Calculations on InNi5As (P4/mmm) with r2SCAN yield a hyperbolic bandwidth of 0.00 eV and a mean interband ε″ (800–2500 nm) of 62.
With r2SCAN, we obtain for Pt4Ho3 (R-3) a hyperbolic bandwidth of 0.00 eV and a mean interband ε″ (800–2500 nm) of 42.
With r2SCAN, we obtain for Pt3IrSr2Sb4 (P-4m2) a hyperbolic bandwidth of 0.00 eV and a mean interband ε″ (800–2500 nm) of 28.
With r2SCAN, we obtain for CaRh3Ga2 (P6/mmm) a hyperbolic bandwidth of 0.00 eV and a mean interband ε″ (800–2500 nm) of 38.
With r2SCAN, we obtain for YMg2Au2Ga2 (R-3m) a hyperbolic bandwidth of 0.00 eV and a mean interband ε″ (800–2500 nm) of 28.
Calculations on SrEuMnO4 (I4mm) with r2SCAN+U yield a hyperbolic bandwidth of 0.66 eV and a mean interband ε″ (800–2500 nm) of 1.4.
Calculations on Ca5Pd4Au (P4/mmm) with r2SCAN yield a hyperbolic bandwidth of 0.00 eV and a mean interband ε″ (800–2500 nm) of 40.
Calculations on La2Mg3Pd2 (C2/m) with r2SCAN yield a hyperbolic bandwidth of 0.00 eV and a mean interband ε″ (800–2500 nm) of 37.
Calculations on Sn2AuNi (P-3m1) with r2SCAN yield a hyperbolic bandwidth of 0.00 eV and a mean interband ε″ (800–2500 nm) of 34.
Calculations on EuPd2Al3 (P6/mmm) with r2SCAN yield a hyperbolic bandwidth of 0.00 eV and a mean interband ε″ (800–2500 nm) of 45.
With r2SCAN, we obtain for ZrHfAs (P-62m) a hyperbolic bandwidth of 0.00 eV and a mean interband ε″ (800–2500 nm) of 34.
With r2SCAN, we obtain for Zn9PdRu2 (P4/mmm) a hyperbolic bandwidth of 0.00 eV and a mean interband ε″ (800–2500 nm) of 37.
Calculations on Zn3Ag4Mg4 (I4/mmm) with r2SCAN yield a hyperbolic bandwidth of 0.00 eV and a mean interband ε″ (800–2500 nm) of 33.
Calculations on Al4La (I4/mmm) with r2SCAN yield a hyperbolic bandwidth of 0.00 eV and a mean interband ε″ (800–2500 nm) of 43.
With r2SCAN, we obtain for SnIn4 (C2/m) a hyperbolic bandwidth of 0.00 eV and a mean interband ε″ (800–2500 nm) of 65.
With r2SCAN, we obtain for IrRhBa2N2 (Pmmm) a hyperbolic bandwidth of 1.28 eV and a mean interband ε″ (800–2500 nm) of 8.1.
Calculations on Al3Pd2Ca (P6/mmm) with r2SCAN yield a hyperbolic bandwidth of 0.00 eV and a mean interband ε″ (800–2500 nm) of 32.
Calculations on Al2ZnPd5 (Pbam) with r2SCAN yield a hyperbolic bandwidth of 0.00 eV and a mean interband ε″ (800–2500 nm) of 44.
Calculations on CuCoCa2N (P4/mmm) with r2SCAN yield a hyperbolic bandwidth of 0.00 eV and a mean interband ε″ (800–2500 nm) of 18.
Calculations on In5Mg2 (P4/mbm) with r2SCAN yield a hyperbolic bandwidth of 0.00 eV and a mean interband ε″ (800–2500 nm) of 62.
With r2SCAN, we obtain for Pd9Mg2Ca (P4/mmm) a hyperbolic bandwidth of 0.00 eV and a mean interband ε″ (800–2500 nm) of 34.
With r2SCAN, we obtain for In3Mg4 (P63/m) a hyperbolic bandwidth of 0.00 eV and a mean interband ε″ (800–2500 nm) of 97.
With r2SCAN, we obtain for Pt3NiY2Ge4 (P-4m2) a hyperbolic bandwidth of 0.00 eV and a mean interband ε″ (800–2500 nm) of 27.
With r2SCAN, we obtain for Pd3NiLa3 (Imm2) a hyperbolic bandwidth of 0.00 eV and a mean interband ε″ (800–2500 nm) of 30.